Simulation summary

r2SCAN+rVV10 run on vertical CaFI/MoTe2 heterostructure of monolayers finished: areal binding energy = 12.3 meV/Å², d_interlayer = 3.90 Å, interfacial dipole = -0.108 eV
r2SCAN+rVV10 run on vertical CaFI/ZrSSe heterostructure of monolayers finished: areal binding energy = 11.2 meV/Å², d_interlayer = 3.66 Å, interfacial dipole = -0.104 eV
r2SCAN+rVV10 run on vertical MoTeSe/PtSSe heterostructure of monolayers finished: areal binding energy = 16.1 meV/Å², d_interlayer = 3.48 Å, interfacial dipole = 0.0302 eV
r2SCAN+rVV10 run on vertical TiNBr/WSSe heterostructure of monolayers (remark: unreliable, as it has next to no gap) finished: areal binding energy = 13.9 meV/Å², d_interlayer = 3.54 Å, interfacial dipole = 0.324 eV